Computed values

We ran r²SCAN+rVV10 on C₁₀H₆Cl₆HgN₂ in P4̄b2, no. 117 and found that its ΔE(VB1–VB2) is 0.00 eV.

When Ba₂CaAg₂S₄ in C2/m, no. 12 is calculated with r²SCAN+rVV10, the ΔE(VB1–VB2) is 0.20 eV.